1. monoclinic K₃TiMn₂P₃S [Cm]: r²SCAN+rVV10 net magnetic moment μ 0.0 μB/atom